Task: estimate the r2SCAN meta-GGA result for HfSnGe2O7 (C2, monoclinic).
Answer: average atomic basin volume of hafnium from Bader analysis 10.3 Å³, average atomic basin volume of tin from Bader analysis 19.5 Å³, average atomic basin volume of germanium from Bader analysis 7.7 Å³ and average atomic basin volume of oxygen from Bader analysis 14.8 Å³

Task: estimate the r2SCAN meta-GGA result for CaAuO2 (C2/m, monoclinic).
Answer: average atomic basin volume of calcium from Bader analysis 12.0 Å³, average atomic basin volume of gold from Bader analysis 19.1 Å³ and average atomic basin volume of oxygen from Bader analysis 12.6 Å³

Q: What does r2SCAN meta-GGA give for MnRh2Ga3 (P4/mmm, tetragonal)?
A: The average atomic basin volume of manganese from Bader analysis is 12.8 Å³, the average atomic basin volume of rhodium from Bader analysis is 16.3 Å³ and the average atomic basin volume of gallium from Bader analysis is 12.3 Å³.

Task: estimate the r2SCAN meta-GGA result for Ca2MgRh2In3 (Cm, monoclinic).
Answer: average atomic basin volume of calcium from Bader analysis 14.6 Å³, average atomic basin volume of magnesium from Bader analysis 8.8 Å³, average atomic basin volume of rhodium from Bader analysis 28.8 Å³ and average atomic basin volume of indium from Bader analysis 27.2 Å³

Task: estimate the r²SCAN+rVV10 result for CsLuFeS3 (Cmcm, orthorhombic).
Answer: average atomic basin volume of cesium from Bader analysis 36.1 Å³, average atomic basin volume of lutetium from Bader analysis 13.5 Å³, average atomic basin volume of iron from Bader analysis 12.4 Å³ and average atomic basin volume of sulfur from Bader analysis 30.6 Å³

Q: What does r2SCAN meta-GGA give for CuAu5Al (Cmcm, orthorhombic)?
A: The average atomic basin volume of copper from Bader analysis is 12.4 Å³, the average atomic basin volume of gold from Bader analysis is 19.9 Å³ and the average atomic basin volume of aluminum from Bader analysis is 6.3 Å³.

Q: What does r2SCAN meta-GGA give for Ca5AlTi3NbSi5O25 (P-1)?
A: The average atomic basin volume of calcium from Bader analysis is 11.9 Å³, the average atomic basin volume of aluminum from Bader analysis is 3.2 Å³, the average atomic basin volume of titanium from Bader analysis is 6.7 Å³, the average atomic basin volume of niobium from Bader analysis is 8.7 Å³, the average atomic basin volume of silicon from Bader analysis is 2.8 Å³ and the average atomic basin volume of oxygen from Bader analysis is 14.2 Å³.

Q: What does r2SCAN meta-GGA give for HfTi3N2 (P-3m1)?
A: The average atomic basin volume of hafnium from Bader analysis is 19.3 Å³, the average atomic basin volume of titanium from Bader analysis is 12.2 Å³ and the average atomic basin volume of nitrogen from Bader analysis is 11.5 Å³.

Q: What does r2SCAN meta-GGA give for Y6TeO12 (R-3)?
A: The average atomic basin volume of yttrium from Bader analysis is 12.5 Å³, the average atomic basin volume of tellurium from Bader analysis is 8.8 Å³ and the average atomic basin volume of oxygen from Bader analysis is 14.5 Å³.

Task: estimate the r²SCAN+U result for HgZnCoF6 (P-31c).
Answer: average atomic basin volume of mercury from Bader analysis 18.4 Å³, average atomic basin volume of zinc from Bader analysis 8.6 Å³, average atomic basin volume of cobalt from Bader analysis 9.2 Å³ and average atomic basin volume of fluorine from Bader analysis 13.8 Å³

Q: What does r2SCAN meta-GGA give for ZrFeAl4 (Pmma, orthorhombic)?
A: The average atomic basin volume of zirconium from Bader analysis is 16.5 Å³, the average atomic basin volume of iron from Bader analysis is 30.1 Å³ and the average atomic basin volume of aluminum from Bader analysis is 12.1 Å³.

Q: What does r2SCAN meta-GGA give for SrTaO2N (Ama2)?
A: The average atomic basin volume of strontium from Bader analysis is 15.9 Å³, the average atomic basin volume of tantalum from Bader analysis is 9.3 Å³, the average atomic basin volume of oxygen from Bader analysis is 13.0 Å³ and the average atomic basin volume of nitrogen from Bader analysis is 14.3 Å³.